Simulation summary

r2SCAN run on dititanium nitride in #136, sulfur trapped by the titanium vacancy, 5 Ti and 4 N around the sulfur atom (remark: not checked against measurements; the lowest interstitial has a host atom off its site, which may take a high barrier to reach; in the undisturbed crystal it would dissolve less, bind to vacancies more strongly and perhaps move faster) finished: binding energy of interstitial S to the vacancy (positive if they attract, without zero-point energy) = 1.37 eV, binding energy of interstitial S to the vacancy (positive if they attract, with zero-point energy) = 1.39 eV